Computed values

crystal; space group; system; theory; result
Ag3SrTa3O10; Fmm2; -; DFT (PBE); formation energy per atom -2.2 eV per atom
Tm2BeSiO6; P21/c; -; DFT (PBE); "shear modulus of elasticity 91 GPa; E 235 GPa"
ReTeSe; F-43m; -; r2SCAN meta-GGA; "density 9.58 g/cc; cohesive energy per atom 4.42 eV per atom"
CdZn(OH)4; P21; -; r2SCAN+D4; formation energy per atom -1.2 eV per atom
BaAlSiH; P-3m1; -; r2SCAN meta-GGA; atomic volume 21 Å^3/atom
NaAgS; Pnma; -; HSEsol; "computed Eg^dir 1.01 eV; density 4.84 g/cc"
Mn3OF5; C2/m; -; r2SCAN+U; magnetic moment 0.0 μB per atom
Zn2Ni3Co2Se7; C2; -; r2SCAN meta-GGA; formation energy with respect to competing phases 67 meV/atom
SrTe2O7; Imma; -; TASK; computed min. direct gap minus Eg (TASK mGGA) 0.10 eV
Mn4CuSn2Sb2; P-6m2; -; r2SCAN meta-GGA; magnetic moment 0.0 μB per atom
NaBH4S4; Pc; start: r²SCAN; GW (G₀W₀@r2SCAN); computed bandgap energy 6.3 eV
Mo2(NH3)3Cl6; Cm; -; r2SCAN+rVV10; "highest magnetic moment on any atom 1.52 μB; magnetisation μ0M 0.00 T; energy gain of the FM state over the most stable alternative spin configuration -136 meV per magnetic atom"
half-Heusler HfIrSb; -; -; DFT (PBE); formation energy per atom -0.9 eV per atom
LaMo4CN4; P4/mmm; without spin polarization; r2SCAN meta-GGA; formation energy per atom -0.6 eV per atom
V2MoCl7; C2/m; -; r2SCAN+U+rVV10; formation energy per atom -1.4 eV per atom
KInSn2Se6; P1; -; r2SCAN+rVV10; magnetic moment 0.0 μB per atom
ScFe6Ga6; Immm; -; DFT (PBE); "highest magnetic moment on any atom 1.93 μB; magnetisation μ0M 0.70 T; abs((N_↑ − N_↓)/(N_↑ + N_↓)) at EF 36 %; energy gain of the FM state over the most stable alternative spin configuration 13 meV per magnetic atom"
LuPd2Si; Pnma; -; DFT (PBE); bulk modulus B 133 GPa
thortveitite-type dimanganese diphosphate; -; -; r2SCAN+rVV10; "highest magnetic moment on any atom 4.20 μB; magnetisation μ0M 0.00 T; energy gain of the FM state over the most stable alternative spin configuration -5 meV per magnetic atom"
Sr3CaSiI4; C2/m; -; r2SCAN+rVV10; formation energy per atom -1.5 eV per atom
CsLiAu2S2; Cmme; -; DFT (PBEsol); magnetic moment 0.0 μB per atom
K2NaVO4; P21/m; -; HSE06 hybrid DFT; computed Eg^dir 5.66 eV
IrAu3Zn4; Pmm2; -; r2SCAN meta-GGA; "shear modulus of elasticity 41 GPa; E 113 GPa"
CsBaYCl6; P-6; -; r2SCANh; computed bandgap energy 5.4 eV